Simulation summary

Calculations on alpha-AgSbS2 (space group C2/c) with r2SCAN yield a c$_{v}$ at 298 K of 0.318 J g⁻¹ K⁻¹.
Calculations on BiMg$_{2}$ScO$_{6}$ (space group R3) with r2SCAN yield a c$_{v}$ at 298 K of 0.478 J g⁻¹ K⁻¹.
With r2SCAN, we obtain for dysprosium(III) tungstate (space group C2/c) a c$_{v}$ at 298 K of 0.293 J g⁻¹ K⁻¹.
Calculations on zinc(II) chloride (space group I-42d) with r²SCAN+rVV10 yield a c$_{v}$ at 298 K of 0.509 J g⁻¹ K⁻¹.
Calculations on manganous fluoride (space group Pa-3) with r²SCAN+U yield a c$_{v}$ at 298 K of 0.708 J g⁻¹ K⁻¹.
With r2SCAN, we obtain for CdZn$_{4}$Se$_{5}$ (space group I-4m2) a c$_{v}$ at 298 K of 0.309 J g⁻¹ K⁻¹.
Calculations on Na2Si2O5 (space group P21/c) with r2SCAN yield a c$_{v}$ at 298 K of 0.839 J g⁻¹ K⁻¹.
With r2SCAN, we obtain for MgRuF$_{6}$ (space group R-3) a c$_{v}$ at 298 K of 0.676 J g⁻¹ K⁻¹.
With r2SCAN, we obtain for post-perovskite magnesium metagermanate (space group Cmcm) a c$_{v}$ at 298 K of 0.619 J g⁻¹ K⁻¹.
With r2SCAN, we obtain for SrCa(CO3)2 (space group Pmc21) a c$_{v}$ at 298 K of 0.650 J g⁻¹ K⁻¹.
With r2SCAN, we obtain for DyNiBi (space group F-43m) a c$_{v}$ at 298 K of 0.169 J g⁻¹ K⁻¹.
With r²SCAN+rVV10, we obtain for SrCl$_{2}$·6H$_{2}$O (space group P321) a c$_{v}$ at 298 K of 1.11 J g⁻¹ K⁻¹.
With r2SCAN, we obtain for Al5As2PSe3 (space group Pmm2) a c$_{v}$ at 298 K of 0.435 J g⁻¹ K⁻¹.
Calculations on Na$_{2}$MgSn (space group P6$_{3}$/mmc) with r2SCAN yield a c$_{v}$ at 298 K of 0.506 J g⁻¹ K⁻¹.
Calculations on ScIn(AsO$_{4}$)$_{2}$ (space group I-4m2) with r2SCAN yield a c$_{v}$ at 298 K of 0.497 J g⁻¹ K⁻¹.
Calculations on CdCl2-type NiCl2 (space group R-3m) with r²SCAN+U+rVV10 yield a c$_{v}$ at 298 K of 0.532 J g⁻¹ K⁻¹.